First-principles data

## wurtzite-derived Mg2SbN3(110) surface (#36), t_film = 15.4 Å
HISS+SOC results
remark: doubtful: it includes the strain energy of another functional's geometry
surface energy γ: 1.9 J m⁻²